First-principles data

Compound	Symmetry	Theory	Remark	Formation energy referenced to the I-4 phases of K2AgNbO4 and Rb2AgNbO4 [meV/atom]
RbKAgNbO4	I-4	HSE06	doubtful: the cell and its end members may not have kept one structure	10.13